Q: What does r²SCAN give for Hf (space group #225)?
A: The DOS within ~0.2 eV of EF is 1.345 states/eV per atom, the average electron speed at the Fermi level is 4.597 10⁵ m/s and the energy relative to hcp is 84.01 meV per atom.